Relaxed structures from a DFT study of a Ga vacancy near the interface of Si3N4 on the polar faces of Al0.25Ga0.75N

They can include metastable forms and reference structures, such as a clean host or a free molecule. Learned potentials proposed many of the starting structures, and made any amorphous part.

A periodic cell (Al20Ga54H21N146Si50, charge +3), relaxed in r2SCAN:
291
Lattice="11.4786 0 0 -0.4415 11.4701 0 -0.3003 -0.2072 23.7841" pbc="T T T"
H 7.371 10.323 -0.001
N 10.252 1.183 0.275
Al 0.624 1.667 0.514
N 0.049 6.669 0.54
N 9.176 4.436 0.661
N 7.015 2.009 0.816
N 0.713 3.576 0.785
N 6.085 5.06 0.761
N 4.315 11.1 0.79
N 3.821 2.744 0.858
N 8.326 7.395 0.916
N 5.256 8.08 0.913
N 10.648 9.717 0.91
N 3.097 5.858 0.993
N 2.105 8.977 1
N 7.523 10.454 0.99
N 1.69 0.439 1.108
Ga 8.788 2.522 1.143
Al 9.309 11.005 1.238
Ga 10.157 7.884 1.31
Ga 6.56 0.284 1.386
Ga 5.705 3.226 1.393
Ga 2.559 4.133 1.397
Ga 10.942 4.91 1.367
Ga 7.835 5.594 1.425
Al 4.781 6.306 1.441
Ga 1.785 7.099 1.382
Ga 7.011 8.662 1.513
Ga 3.932 9.367 1.527
Ga 3.418 0.924 1.568
Al 0.859 10.274 1.622
N 8.89 2.519 3.195
N 9.284 10.936 3.196
N 10.984 4.878 3.297
N 10.134 7.868 3.289
N 6.598 0.196 3.353
N 3.644 0.986 3.412
N 5.704 3.354 3.353
N 2.617 4.076 3.366
N 7.865 5.548 3.355
N 4.866 6.349 3.368
N 1.75 7.172 3.401
N 6.985 8.607 3.432
N 3.939 9.333 3.458
N 0.908 10.249 3.626
Ga 6.988 2.012 3.893
Ga 9.223 4.292 3.95
Al 3.1 5.875 3.899
Ga 9.863 1.142 4.014
Ga 3.935 2.73 3.97
Al 6.122 5.072 3.97
Ga -0.012 6.67 4.013
Ga 8.35 7.334 3.974
Al 5.259 8.085 4.022
Ga 10.487 9.628 4.002
Ga 7.451 10.401 3.96
Ga 4.385 11.166 4.026
Ga 0.919 3.867 4.056
Al 2.231 8.864 4.095
N 1.297 0.092 4.265
N 1.436 0.158 5.533
N 3.026 5.802 5.832
N 10.1 1.192 5.881
N 7.014 1.938 5.876
N 3.917 2.739 5.922
N 0.802 3.51 5.897
N 9.273 4.275 5.89
N 6.129 5.031 5.851
N -0.005 6.52 5.949
N 8.35 7.327 5.905
N 5.227 8.108 5.898
N 10.518 9.578 5.916
N 7.461 10.425 5.91
N 2.225 8.779 5.957
N 4.417 11.093 5.992
Al 6.614 0.187 6.542
Ga 0.375 1.719 6.5
Ga 8.76 2.501 6.536
Ga 5.723 3.265 6.538
Ga 7.887 5.537 6.511
Ga 4.802 6.302 6.533
Al 1.758 7.027 6.526
Ga 7.004 8.611 6.528
Ga 3.738 1.003 6.632
Ga 2.627 4.035 6.563
Al 10.977 4.782 6.551
Ga 10.105 7.8 6.574
Al 3.944 9.327 6.568
Ga 0.831 9.942 6.598
Ga 9.222 10.857 6.596
N 6.56 0.193 8.433
N 0.453 1.649 8.438
N 11.012 4.75 8.418
N 7.844 5.524 8.433
N 1.743 7.055 8.397
N 3.948 9.299 8.435
N 3.439 0.968 8.502
N 8.779 2.473 8.452
N 5.649 3.254 8.483
N 2.628 3.977 8.49
N 4.844 6.286 8.479
N 10.124 7.872 8.492
N 6.967 8.601 8.457
N 0.865 10.152 8.507
N 9.23 10.884 8.511
Ga 8.327 7.328 9.046
Ga 10.108 1.205 9.117
Ga 6.999 1.972 9.119
Al 3.92 2.745 9.133
Ga 0.86 3.48 9.142
Ga 9.214 4.287 9.053
Al 6.124 5.006 9.072
Ga 3.043 5.789 9.125
Ga -0.019 6.565 9.061
Al 5.246 8.056 9.058
Ga 2.184 8.813 9.144
Ga 7.44 10.38 9.121
Ga 4.347 11.085 9.103
Al 1.73 0.412 9.16
Ga 10.569 9.656 9.228
N 8.347 7.359 10.937
N 5.218 8.062 10.929
N 10.085 1.275 11.044
N 3.915 2.734 11.009
N 9.204 4.292 10.956
N 6.135 4.973 10.953
N -0.008 6.611 10.965
N 4.27 11.03 11.017
N 1.688 0.425 11.058
N 7.05 1.961 11.07
N 0.826 3.458 11.12
N 2.974 5.812 11.051
N 2.188 8.779 11.087
N 7.435 10.393 11.062
N 10.565 9.73 11.215
Ga 6.471 0.153 11.62
Al 8.799 2.559 11.591
Ga 10.975 4.836 11.551
Ga 7.864 5.598 11.604
Ga 4.794 6.247 11.58
Ga 10.103 7.873 11.624
Ga 6.987 8.575 11.586
Al 3.936 9.242 11.632
Ga 3.467 0.94 11.729
Al 0.365 1.673 11.664
Ga 5.679 3.206 11.663
Al 1.677 7.042 11.7
Ga 2.612 4.028 11.804
Ga 9.136 11.007 11.787
Ga 0.951 10.091 11.885
H 0.246 1.46 13.234
H 3.617 1.084 13.293
N 6.083 0.017 13.441
N 8.943 2.933 13.387
N 10.791 5.185 13.462
N 8.069 5.756 13.507
N 5.007 6.094 13.466
N 9.985 7.805 13.505
N 6.97 8.27 13.461
N 1.388 7.141 13.558
N 4.053 8.682 13.563
N 5.572 3.131 13.744
N 2.945 4.266 13.666
N 9.018 -0.015 13.801
N 1.573 9.825 13.803
H -0.022 4.521 13.897
Si 9.142 4.553 13.947
H 6.542 3.392 13.962
Si 8.386 7.404 14.018
H 4.255 9.614 13.963
Si -0.22 6.829 14.128
Si 5.48 7.606 14.057
Si 4.546 4.649 14.232
H 0.44 2.643 14.311
Si 2.374 8.335 14.324
H 9.32 10.964 14.362
Si 5.624 1.348 14.488
Si 6.954 11.174 14.496
Si 8.839 1.715 14.572
N 0.542 3.385 15.013
Si 2.162 3.897 15.133
Si 0.892 10.607 15.094
N 7.269 1.377 15.167
N 1.525 0.807 15.37
N 10.663 10.649 15.502
N 9.188 4.307 15.614
N 3.36 2.745 15.725
N 8.445 7.85 15.717
N 4.651 0.477 15.783
N 10.092 1.833 15.766
N 5.669 7.649 15.764
N 6.575 10.173 15.799
N -0.401 6.784 15.873
Si 10.607 3.453 16.039
N 4.695 4.841 15.962
N 2.791 8.048 16.011
Si -0.103 0.806 16.114
Si 3.011 1.183 16.154
H 9.017 5.102 16.216
N 1.934 5.256 16.252
Si 7.016 8.581 16.3
Si 9.785 7.579 16.745
N 1.266 10.025 16.735
Si 4.353 7.933 16.755
Si 5.248 10.865 16.782
Si 4.521 3.354 16.86
H 6.411 2.083 16.958
Si 0.484 5.754 17.009
Si 3.423 5.401 17.062
Si -0.387 10.193 17.123
Si 2.49 9.177 17.446
N 4.224 9.58 17.392
N 11.061 4.211 17.48
N 5.68 2.383 17.61
H 6.769 6.059 17.714
N -0.165 0.312 17.835
N 2.563 1.359 17.804
N 10.28 8.916 17.776
N 9.368 6.436 17.944
N 6.814 0.125 18.038
N 4.031 6.709 17.961
N 7.048 8.759 18.012
N 3.468 4.014 18.076
H 1.982 0.628 18.187
H 8.723 2.165 18.386
N 0.578 6.755 18.448
Si 7.896 6.014 18.659
Si 7.33 10.356 18.724
Si 2.644 2.738 18.807
N 9.585 2.216 18.927
Si 10.019 3.901 18.898
Si 5.89 1.279 19.021
Si 10.299 0.688 19.2
N 8.318 4.448 19.211
Si 10.534 6.523 19.222
N 2.077 8.874 19.188
N 8.936 10.671 19.32
Si 10.075 9.308 19.467
Si 6.455 8.131 19.572
Si 4.237 6.294 19.678
N 4.937 -0.048 19.83
Si 1.577 7.298 19.783
N 1.289 3.044 19.884
N 10.895 4.987 19.935
N 3.764 2.314 20.014
N 5.386 4.917 20.046
N 2.527 5.882 20.129
N 7.465 6.884 20.119
N 4.849 7.932 20.139
N 9.871 7.79 20.163
N 6.588 9.762 20.165
N 6.364 2.486 20.262
Si 7.065 4.067 20.29
N 2.084 0.338 20.387
Si 1.105 4.698 20.433
N -0.074 9.907 20.438
Si 1.669 10.079 20.431
Si 4.858 3.379 20.619
Si 3.721 0.749 20.66
Si 4.734 9.742 20.655
N 10.898 0.958 20.922
Si 1.035 1.594 20.892
H -0.448 10.715 20.944
Si 8.663 7.429 21.316
N 0.68 7.422 21.413
H 0.131 8.281 21.354
N 3.088 9.896 21.54
Si 7.203 10.125 21.748
N 8.26 0.346 21.903
H 7.427 0.939 21.971
N 7.299 4.369 22.037
Si 9.7 1.299 22.217
N 0.779 4.894 22.158
N 9.526 6.086 22.228
N 8.185 8.806 22.184
N 10.025 3.1 22.305
N 4.465 3.662 22.286
N 5.486 10.154 22.265
N 4.004 0.944 22.353
H 5.386 6.183 22.405
N 1.42 2.181 22.513
Si -0.178 6.302 22.477
Si 8.909 4.471 22.655
Si 0.253 3.461 22.816
Si 5.723 4.798 22.782
Si 4.01 10.824 22.816
Si 3.444 2.416 22.936
H 7.975 7.343 23.687
H 4.97 7.95 23.676
H 10.466 9.508 23.675
H 1.794 8.85 23.76

A periodic cell (Al20Ga54H21N146Si50, charge +2, net moment 1 μB), relaxed in r2SCAN:
291
Lattice="11.4786 0 0 -0.4415 11.4701 0 -0.3003 -0.2072 23.7841" pbc="T T T"
H 7.228 10.333 0.019
N 10.133 1.194 0.388
N 0.021 6.634 0.534
N 9.148 4.413 0.666
N 6.954 1.981 0.798
N 0.7 3.529 0.818
N 6.061 5.018 0.777
N 2.113 8.897 0.81
N 10.536 9.681 0.784
N 4.234 11.105 0.83
N 3.777 2.667 0.889
N 8.279 7.371 0.905
N 5.22 8.042 0.907
Al 0.355 1.681 1.002
N 3.08 5.788 0.959
N 7.436 10.435 1.004
N 1.559 0.411 1.072
Ga 8.707 2.515 1.192
Ga 10.116 7.864 1.314
Al 9.229 10.966 1.263
Ga 6.496 0.277 1.416
Ga 5.653 3.188 1.389
Ga 2.545 4.089 1.443
Ga 10.914 4.898 1.374
Ga 7.809 5.576 1.43
Al 4.746 6.265 1.441
Ga 1.773 7.051 1.358
Ga 6.968 8.633 1.522
Ga 3.876 9.323 1.492
Al 0.801 10.139 1.457
Ga 3.264 0.878 1.554
N 8.794 2.525 3.216
N 9.253 10.975 3.192
N 10.952 4.857 3.291
N 10.081 7.839 3.276
N 0.851 9.892 3.273
N 6.483 0.21 3.372
N 5.632 3.294 3.36
N 2.549 4.013 3.399
N 7.815 5.54 3.355
N 4.825 6.315 3.366
N 1.752 7.068 3.363
N 6.952 8.621 3.436
N 3.904 9.307 3.422
N 3.287 0.876 3.666
Ga 10.075 1.256 3.91
Ga 6.992 2.004 3.929
Ga 9.193 4.298 3.938
Al 3.049 5.818 3.914
Ga 10.587 9.667 3.893
Ga 7.457 10.437 3.95
Ga 0.781 3.595 3.984
Al 6.09 5.052 3.969
Ga -0.031 6.642 3.972
Ga 8.331 7.343 3.962
Al 5.23 8.063 4.009
Al 2.143 8.822 3.974
Ga 3.901 2.81 4.059
Ga 4.365 11.067 4.106
N 2.023 0.7 4.262
N 1.969 0.578 5.598
N 10.164 1.224 5.84
N 6.144 5.047 5.849
N 3.03 5.832 5.839
N 7.038 1.955 5.892
N 0.812 3.55 5.908
N 9.283 4.304 5.881
N -0.003 6.563 5.923
N 8.366 7.367 5.897
N 5.226 8.12 5.886
N 2.215 8.847 5.885
N 10.581 9.669 5.853
N 7.478 10.456 5.897
N 3.96 2.78 5.962
N 4.46 11.098 6.023
Ga 0.412 1.763 6.509
Ga 8.805 2.513 6.505
Al 10.999 4.819 6.522
Ga 7.905 5.569 6.497
Ga 4.809 6.315 6.524
Al 1.752 7.078 6.489
Ga 10.137 7.873 6.522
Ga 7.01 8.643 6.504
Al 3.944 9.342 6.55
Ga 0.86 10.044 6.519
Ga 9.255 10.909 6.532
Al 6.629 0.207 6.551
Ga 3.638 0.982 6.597
Ga 5.746 3.28 6.556
Ga 2.614 4.065 6.556
N 6.584 0.218 8.439
N 8.805 2.499 8.434
N 11.028 4.788 8.404
N 7.862 5.556 8.425
N 1.757 7.096 8.371
N 6.978 8.63 8.44
N 3.959 9.322 8.421
N 3.471 1 8.511
N 0.477 1.684 8.452
N 5.677 3.283 8.496
N 2.646 4.007 8.49
N 4.86 6.311 8.473
N 10.144 7.918 8.456
N 0.892 10.211 8.454
N 9.249 10.918 8.471
Ga 9.233 4.314 9.031
Ga -0.008 6.604 9.03
Ga 8.349 7.364 9.018
Al 5.26 8.084 9.042
Ga 10.13 1.231 9.098
Ga 7.026 1.997 9.108
Al 3.942 2.764 9.119
Ga 0.875 3.517 9.13
Al 6.144 5.036 9.065
Ga 3.054 5.822 9.106
Ga 2.193 8.854 9.114
Ga 7.467 10.405 9.097
Ga 4.361 11.122 9.084
Al 1.765 0.453 9.154
Ga 10.593 9.699 9.182
N 9.22 4.313 10.943
N 6.154 5.001 10.949
N 0.005 6.641 10.943
N 8.367 7.385 10.918
N 5.234 8.085 10.919
N 10.104 1.296 11.032
N 3.933 2.763 11.005
N 2.987 5.842 11.041
N 7.458 10.412 11.047
N 4.29 11.05 11.007
N 1.711 0.451 11.058
N 7.071 1.982 11.066
N 0.842 3.487 11.114
N 2.198 8.809 11.067
N 10.588 9.756 11.188
Ga 10.99 4.865 11.532
Ga 6.491 0.17 11.605
Al 8.818 2.58 11.579
Ga 5.699 3.23 11.65
Ga 7.886 5.624 11.586
Ga 4.808 6.27 11.57
Ga 10.12 7.903 11.605
Ga 7.005 8.596 11.572
Al 3.95 9.266 11.614
Ga 3.494 0.965 11.716
Al 0.383 1.699 11.651
Al 1.688 7.071 11.682
Ga 2.628 4.055 11.79
Ga 9.156 11.028 11.764
Ga 0.967 10.119 11.872
H 0.263 1.484 13.223
H 3.664 1.106 13.285
N 6.101 0.022 13.429
N 8.962 2.946 13.379
N 10.805 5.204 13.45
N 8.087 5.775 13.494
N 5.017 6.11 13.461
N 1.399 7.158 13.546
N 9.998 7.826 13.494
N 6.983 8.286 13.452
N 4.062 8.696 13.555
N 5.585 3.144 13.738
N 2.956 4.28 13.661
N 9.032 -0.002 13.795
N 1.58 9.839 13.806
H -0.007 4.539 13.88
Si 9.158 4.568 13.933
H 6.554 3.403 13.961
Si 8.399 7.421 14.009
Si 5.492 7.622 14.05
H 4.265 9.63 13.952
Si -0.209 6.847 14.119
Si 4.557 4.661 14.224
H 0.448 2.65 14.303
Si 2.386 8.348 14.318
H 9.332 10.976 14.354
Si 5.631 1.353 14.471
Si 6.967 11.184 14.491
Si 8.85 1.726 14.564
N 0.551 3.394 15.004
Si 2.171 3.904 15.125
Si 0.895 10.608 15.101
N 7.278 1.388 15.156
N 1.527 0.809 15.377
N 10.667 10.651 15.517
N 9.2 4.319 15.599
N 3.367 2.747 15.716
N 8.456 7.862 15.714
N 4.662 0.478 15.773
N 10.1 1.839 15.766
N 5.681 7.661 15.76
N 6.588 10.184 15.798
N -0.393 6.792 15.869
Si 10.615 3.46 16.029
N 4.703 4.844 15.957
N 2.802 8.05 16.007
Si -0.1 0.809 16.128
Si 3.021 1.185 16.146
H 9.028 5.109 16.207
N 1.941 5.259 16.251
Si 7.028 8.592 16.303
Si 9.792 7.582 16.748
N 1.271 10.02 16.742
Si 4.363 7.934 16.754
Si 5.258 10.869 16.781
Si 4.53 3.353 16.853
H 6.418 2.077 16.957
Si 0.488 5.754 17.007
Si 3.432 5.401 17.061
Si -0.381 10.193 17.137
N 4.231 9.583 17.391
N 11.061 4.213 17.474
Si 2.497 9.172 17.45
N 5.685 2.378 17.606
H 6.776 6.049 17.701
N 2.587 1.355 17.797
N 10.282 8.916 17.787
N -0.159 0.311 17.851
N 9.371 6.433 17.941
N 6.823 0.125 18.046
N 4.041 6.708 17.963
N 7.055 8.766 18.02
N 3.48 4.012 18.067
H 2.02 0.619 18.191
H 8.725 2.146 18.447
N 0.579 6.75 18.447
Si 7.899 6 18.651
Si 7.337 10.359 18.744
Si 2.651 2.739 18.797
Si 10.028 3.892 18.901
Si 5.892 1.277 19.027
N 9.605 2.208 18.955
Si 10.323 0.684 19.236
N 8.318 4.434 19.206
Si 10.537 6.516 19.224
N 2.084 8.86 19.192
N 8.945 10.671 19.349
Si 10.08 9.3 19.484
Si 6.459 8.127 19.578
Si 4.239 6.283 19.686
N 4.945 -0.057 19.837
N 1.272 3.035 19.832
Si 1.577 7.281 19.79
N 10.895 4.981 19.936
N 3.763 2.311 20.014
N 5.381 4.904 20.062
N 2.53 5.867 20.132
N 7.462 6.868 20.11
N 4.854 7.927 20.147
N 9.868 7.778 20.169
N 6.591 9.757 20.184
N 6.361 2.479 20.261
Si 7.064 4.055 20.295
N 2.101 0.322 20.373
Si 1.099 4.671 20.448
Si 1.678 10.066 20.436
N -0.065 9.893 20.452
Si 4.854 3.365 20.645
Si 3.732 0.745 20.663
Si 4.737 9.737 20.674
Si 1.083 1.601 20.892
N 10.939 0.95 20.964
H -0.43 10.704 20.963
Si 8.659 7.395 21.317
N 0.675 7.387 21.416
H 0.132 8.251 21.37
N 3.091 9.877 21.551
Si 7.213 10.101 21.772
N 8.297 0.311 21.954
N 7.303 4.336 22.042
H 7.478 0.877 22.201
N 0.756 4.852 22.174
N 9.515 6.05 22.219
N 8.174 8.767 22.185
Si 9.734 1.283 22.268
N 10.059 3.059 22.345
N 4.46 3.631 22.314
N 5.483 10.153 22.294
N 4.009 0.933 22.355
N 1.585 2.267 22.427
H 5.407 6.147 22.423
Si -0.191 6.263 22.484
Si 8.915 4.433 22.669
Si 5.72 4.755 22.8
Si 3.99 10.825 22.832
Si 3.374 2.391 22.929
Si 0.315 3.384 22.851
H 10.187 9.438 23.544
H 1.903 8.663 23.573
H 7.923 7.323 23.677
H 4.945 7.893 23.669

A periodic cell (Al20Ga54H21N146Si50, charge +1, net moment 4 μB), relaxed in r2SCAN:
291
Lattice="11.4786 0 0 -0.4415 11.4701 0 -0.3003 -0.2072 23.7841" pbc="T T T"
H 7.26 10.325 0.011
N 10.221 1.193 0.431
N 0.046 6.639 0.532
N 9.181 4.411 0.677
N 10.56 9.692 0.742
N 7 1.987 0.774
N 0.756 3.547 0.813
N 6.093 5.031 0.768
N 2.151 8.893 0.759
N 4.305 11.094 0.797
N 3.835 2.694 0.865
N 8.306 7.375 0.907
N 5.246 8.045 0.902
N 3.108 5.799 0.959
N 7.474 10.428 0.993
N 1.69 0.44 1.23
Ga 8.75 2.507 1.227
Al 0.387 1.722 1.316
Ga 1.796 7.053 1.349
Ga 10.143 7.869 1.308
Al 0.841 10.14 1.342
Al 9.258 10.974 1.277
Ga 6.548 0.284 1.409
Ga 5.699 3.196 1.385
Ga 2.579 4.09 1.439
Ga 10.956 4.885 1.391
Ga 7.84 5.576 1.434
Al 4.772 6.273 1.443
Ga 6.991 8.637 1.524
Ga 3.903 9.336 1.471
Ga 3.442 0.915 1.682
N 0.088 1.992 3.131
N 8.767 2.525 3.244
N 0.772 9.738 3.161
N 9.217 10.937 3.209
N 5.658 3.325 3.349
N 10.965 4.87 3.307
N 10.081 7.838 3.275
N 6.526 0.216 3.361
N 2.593 4 3.395
N 7.821 5.546 3.359
N 4.827 6.343 3.367
N 1.753 7.082 3.358
N 6.941 8.618 3.435
N 3.885 9.368 3.404
Ga 10.049 1.221 3.945
Ga 6.991 2.021 3.919
Ga 3.914 2.673 3.948
Ga 9.204 4.292 3.939
Al 3.061 5.8 3.908
Ga 10.509 9.654 3.917
Ga 0.812 3.545 3.967
Al 6.086 5.063 3.965
Ga -0.034 6.629 3.976
Ga 8.318 7.339 3.963
Al 5.213 8.101 4
Al 2.167 8.825 3.99
Ga 7.439 10.432 3.955
Ga 4.286 11.241 3.965
N 1.922 0.527 4.683
N 6.107 5.048 5.849
N 3.003 5.829 5.835
N 10.098 1.222 5.89
N 6.99 1.961 5.891
N 3.901 2.726 5.897
N 0.779 3.545 5.914
N 9.257 4.301 5.892
N -0.028 6.566 5.93
N 8.332 7.363 5.901
N 5.185 8.14 5.879
N 2.165 8.85 5.886
N 10.538 9.66 5.867
N 7.426 10.456 5.908
N 4.359 11.154 5.937
N 1.735 0.469 5.978
Al 6.556 0.215 6.512
Ga 8.755 2.508 6.511
Ga 5.68 3.268 6.522
Ga 2.579 4.042 6.516
Al 10.981 4.814 6.517
Ga 7.875 5.56 6.492
Ga 4.776 6.325 6.511
Al 1.727 7.08 6.485
Ga 10.106 7.869 6.525
Ga 6.975 8.644 6.5
Al 3.896 9.379 6.508
Ga 0.324 1.797 6.598
Ga 0.813 10.059 6.587
Ga 9.207 10.912 6.55
Ga 3.561 0.991 6.653
N 6.533 0.214 8.418
N 8.76 2.501 8.449
N 10.998 4.789 8.41
N 7.83 5.553 8.425
N 1.731 7.096 8.372
N 6.946 8.626 8.44
N 3.924 9.339 8.398
N 0.419 1.699 8.534
N 5.629 3.285 8.479
N 2.619 4 8.475
N 4.829 6.318 8.466
N 10.109 7.913 8.464
N 0.848 10.19 8.526
N 9.213 10.913 8.493
N 3.436 1.004 8.567
Ga 9.202 4.313 9.03
Al 6.11 5.035 9.048
Ga -0.036 6.604 9.027
Ga 8.316 7.359 9.014
Al 5.223 8.092 9.027
Ga 10.079 1.231 9.124
Ga 6.979 1.997 9.091
Al 3.907 2.769 9.131
Ga 0.848 3.525 9.145
Ga 3.026 5.814 9.09
Ga 2.165 8.851 9.122
Ga 7.425 10.407 9.086
Ga 4.325 11.123 9.094
Al 1.719 0.451 9.189
Ga 10.552 9.69 9.207
N 9.196 4.312 10.948
N 6.129 4.999 10.94
N -0.016 6.641 10.945
N 8.344 7.381 10.919
N 5.209 8.087 10.911
N 3.906 2.766 11.017
N 2.966 5.838 11.033
N 7.429 10.412 11.044
N 4.265 11.045 11.02
N 1.683 0.45 11.096
N 10.068 1.293 11.058
N 7.038 1.98 11.058
N 0.821 3.493 11.133
N 2.182 8.804 11.08
N 10.557 9.753 11.212
Ga 10.966 4.867 11.531
Ga 6.468 0.169 11.603
Al 8.785 2.58 11.581
Ga 5.674 3.23 11.645
Ga 7.861 5.62 11.584
Ga 4.785 6.271 11.559
Ga 10.097 7.897 11.607
Ga 6.982 8.594 11.565
Al 3.93 9.263 11.62
Ga 3.472 0.966 11.727
Al 0.351 1.705 11.663
Al 1.67 7.067 11.679
Ga 2.606 4.059 11.796
Ga 9.127 11.024 11.771
Ga 0.944 10.112 11.881
H 0.225 1.503 13.237
H 3.675 1.111 13.298
N 6.097 0.019 13.431
N 8.941 2.944 13.385
N 6.977 8.282 13.449
N 10.792 5.199 13.453
N 8.073 5.769 13.496
N 5.008 6.109 13.454
N 1.392 7.149 13.548
N 9.991 7.816 13.496
N 4.057 8.692 13.559
N 5.581 3.142 13.734
N 2.954 4.278 13.663
N 9.025 -0.007 13.802
N 1.573 9.828 13.814
H 6.553 3.397 13.95
H -0.018 4.532 13.875
Si 9.146 4.564 13.937
Si 8.392 7.415 14.009
Si 5.488 7.618 14.047
H 4.258 9.625 13.958
Si -0.215 6.839 14.119
Si 4.557 4.658 14.22
H 0.447 2.65 14.299
Si 2.381 8.339 14.32
H 9.325 10.97 14.356
Si 5.622 1.349 14.469
Si 6.961 11.181 14.492
Si 8.844 1.722 14.568
N 0.552 3.391 15.004
Si 2.173 3.899 15.126
Si 0.895 10.603 15.109
N 7.271 1.384 15.158
N 1.527 0.805 15.377
N 10.668 10.648 15.527
N 9.201 4.317 15.604
N 3.372 2.74 15.713
N 8.46 7.854 15.715
N 4.663 0.469 15.776
N 10.099 1.835 15.767
N 5.685 7.654 15.757
N 6.588 10.176 15.795
N -0.387 6.788 15.87
Si 10.617 3.457 16.029
N 4.71 4.838 15.951
N 2.804 8.043 16.008
Si -0.099 0.806 16.135
Si 3.024 1.179 16.146
H 9.036 5.108 16.212
N 1.949 5.253 16.251
Si 7.032 8.586 16.301
Si 9.8 7.58 16.75
N 1.279 10.017 16.748
Si 4.54 3.347 16.847
Si 4.368 7.927 16.752
Si 5.266 10.863 16.785
H 6.431 2.073 16.945
Si 0.497 5.75 17.006
Si 3.441 5.394 17.059
Si -0.373 10.193 17.147
N 4.24 9.575 17.387
N 11.071 4.206 17.472
Si 2.505 9.165 17.452
N 5.698 2.371 17.595
H 6.799 6.042 17.701
N 2.592 1.35 17.794
N 10.292 8.912 17.791
N -0.149 0.311 17.859
N 9.39 6.429 17.942
N 6.845 0.119 18.04
N 4.053 6.701 17.958
N 7.074 8.763 18.015
N 3.491 4.005 18.061
H 2.027 0.615 18.193
N 0.599 6.746 18.443
H 8.742 2.136 18.483
Si 7.92 5.989 18.653
Si 7.362 10.356 18.741
Si 2.67 2.73 18.797
Si 10.051 3.884 18.907
Si 5.909 1.275 19.021
N 9.632 2.202 18.973
N 8.345 4.425 19.203
Si 10.56 6.508 19.224
N 2.104 8.848 19.191
Si 10.35 0.68 19.265
N 8.97 10.666 19.359
Si 10.103 9.293 19.493
Si 6.49 8.121 19.578
Si 4.265 6.274 19.682
N 4.971 -0.07 19.822
N 1.299 3.024 19.836
Si 1.6 7.268 19.791
N 10.923 4.974 19.933
N 3.806 2.297 19.987
N 5.411 4.897 20.042
N 2.556 5.858 20.128
N 7.491 6.86 20.108
N 4.884 7.919 20.137
N 9.895 7.768 20.171
N 6.628 9.75 20.181
N 6.392 2.471 20.25
Si 7.098 4.043 20.299
N 2.133 0.313 20.368
Si 1.709 10.057 20.436
Si 1.122 4.657 20.459
N -0.036 9.885 20.452
Si 4.884 3.361 20.633
Si 3.765 0.737 20.654
Si 4.77 9.731 20.668
Si 1.117 1.589 20.905
N 10.976 0.934 20.986
H -0.398 10.703 20.959
Si 8.69 7.376 21.321
N 0.703 7.372 21.415
H 0.159 8.234 21.373
N 3.124 9.87 21.544
Si 7.253 10.095 21.773
N 8.353 0.288 21.999
N 7.338 4.326 22.041
N 0.779 4.83 22.174
N 9.544 6.032 22.217
N 8.208 8.752 22.179
H 7.542 0.845 22.295
N 4.057 0.932 22.336
Si 9.794 1.261 22.343
N 4.491 3.632 22.294
N 5.52 10.145 22.277
N 1.638 2.255 22.423
N 10.097 3.042 22.364
H 5.446 6.14 22.401
Si -0.163 6.243 22.49
Si 8.951 4.41 22.681
Si 5.752 4.751 22.796
Si 4.036 10.828 22.821
Si 3.41 2.384 22.924
Si 0.358 3.356 22.878
H 1.965 8.623 23.526
H 10.126 9.431 23.509
H 7.944 7.324 23.679
H 4.973 7.897 23.664
